When a P-on-Zn substitution in tetragonal ordered Mg0.5Zn0.5Se (P-4m2) (ordered phase of the alloy) is calculated with DD-RSH-CAM, the shortest P–Se bond length, q = +3 is 2.21 Å, the Δr(P) from the lattice site, q = +3 is 0.01 Å, the shortest P–Se bond length, q = +2 is 2.33 Å, the Δr(P) from the lattice site, q = +2 is 0.01 Å, the shortest P–Se bond length, q = +1 is 2.39 Å and the Δr(P) from the lattice site, q = +1 is 0.10 Å.